DFT results

According to HSE06 hybrid DFT, Li2CdGeS4 (Pmn21) has a ΔH_f of -0.98 eV/atom. According to r2SCAN meta-GGA, BC3Ca4Ru4 (I4mm, tetragonal) (remark: doubtful) has a Poisson's ratio (Voigt–Reuss–Hill average) of 0.234. At the EAM (force field) level, the FeNi4Pt3 (0 1 0) surface (Immm, orthorhombic) (thickness t = 5.6 Å) shows a surface energy γ of 2.45 J/m². According to HSE06 hybrid DFT, CaGaI3 (C2/m, monoclinic) has a computed maximum bandgap in the neighbourhood of the Fermi energy of 3.735 eV and a computed gap between the highest occupied and lowest unoccupied levels of 3.735 eV. At the PET-OMAD-S (machine-learned potential) level, the Cu_{Au} defect (11-fold site) in Au2Sn2Zn3 (P63/mmc, hexagonal) (site fraction 1/12) shows a substitution energy E_sub of 0.36 eV. At the optB88-vdW level, Cl substituting for Se (site 2 of 3) in a sheet of Mo2SSe3 (1 in 18) (remark: doubtful) shows a vacuum work function of 4.28 eV. At the SevenNet-l3i5 (machine-learned potential) level, the ordered PbSe0.5Te0.5 (1 0 0) surface (Pmn21, orthorhombic) (thickness t = 6.8 Å) shows a surface energy γ of 0.38 J/m². According to B3LYP, SrYCuSTe2 (Cmcm) has a computed energy band gap of 1.79 eV. According to r²SCAN+SOC, the Sr_{K} defect in AlF5KRb (Pmmm, orthorhombic) (site fraction 1/4) (remark: doubtful: it includes the strain energy of another functional's geometry) has a substitution energy E_sub of 0.93 eV. At the MACE-MPA-0 (machine-learned potential) level, the Al_{Pt} (q = 0) defect in Al2LaPdPt (P4/nmm, tetragonal) (vs. pure elements, 30 atoms/cell) shows a formation energy of 1.94 eV. According to HISS, the Ru2WZn (1 1 0) surface (P4/mmm, tetragonal) (thickness t = 8.6 Å) has a computed energy band gap of 0.00 eV. According to HSE06 hybrid DFT, the Sn_{i} (q = 0) defect in Ag2SnTe3 (Cc, monoclinic) (vs. pure elements, 36 atoms/cell) (remark: doubtful: it includes the strain energy of another functional's geometry) has a formation energy of 1.16 eV. According to r2SCAN meta-GGA, the V_{Ge} (q = 0) defect (next to 4 Ge) in CGe2 (P21, monoclinic) (24-atom cell, Ge-rich growth conditions) has a formation energy of 0.81 eV. According to DFT-LDA, the V_{Ga} (q = 0) defect in Cu3Ga2Y (Cmmm, orthorhombic) (vs. pure elements, 36 atoms/cell) (remark: doubtful: it includes the strain energy of another functional's geometry) has a formation energy of 2.02 eV. According to r2SCAN meta-GGA, the AuCuNi2 (1 0 0) surface (I-4m2, tetragonal) (thickness t = 3.7 Å) (remark: doubtful) has a surface energy γ of 1.73 J/m². According to HSE06 hybrid DFT, a (101) film of Mg5Y (about 13 Å thick ({301} on the underlying tetragonal axes)) has a vacuum work function of 3.55 eV.